{"formula": "wurtzite aluminum nitride", "sg": "P63mc, #186", "case": "Ga_Al–Ti_Al complex, charge 0, spin 1/2, about C1 symmetry, nucleus: N with 2 Al at 1.87 Å, 1 Ga at 1.93 Å and 1 Ti at 2.05 Å, 2.05 Å from the atom with the most spin", "xc": "r²SCAN on HSE06 geometries", "¹⁴N nuclear quadrupole coupling constant [MHz]": 1.02, "integrated spin magnetization in the atom's Voronoi volume [electrons]": 0.025}
{"formula": "wurtzite gallium nitride", "sg": "P63mc, #186", "case": "Cd_Ga–F_N complex, charge 0, spin 1/2, about C1 symmetry, nucleus: N with 4 Ga at 1.95 to 1.96 Å, 1.96 Å from the atom with the most spin", "xc": "r²SCAN on HSE06 geometries", "remark": "this charge is never the stable one", "¹⁴N nuclear quadrupole coupling constant [MHz]": 0.18, "integrated spin magnetization in the atom's Voronoi volume [electrons]": 0.030}
{"formula": "hexagonal boron nitride", "case": "point defect Al_B, at the measured lattice, charge -1, spin 1/2, about Cs symmetry, nucleus: N with 2 B at 1.41 Å and 1 Al at 1.79 Å, 3.34 Å from the atom with the most spin", "xc": "r²SCAN on HSE06 geometries", "remark": "this charge is never the stable one", "¹⁴N nuclear quadrupole coupling constant [MHz]": -2.50, "integrated spin magnetization in the atom's Voronoi volume [electrons]": 0.051}